{"formula": "clean W(110)", "case": "WCl5 adsorbed on a full inhibitor layer of butanethiol (bound by BuSH → C4H9* + S* + ½ H2; 2.7 per nm²), less one molecule per cell,, supercell area of 1.48 nm²", "xc": "r2SCAN+rVV10", "nearest-neighbour distance from the molecule's Cl to surface W [Å]": 2.49, "closest W···W contact between the adsorbed molecule and the surface [Å]": 2.59, "vertical distance of the precursor's W above the undisturbed layer's highest heavy atom [Å]": -2.2, "Bader net charge of the adsorbate [e]": -1.72}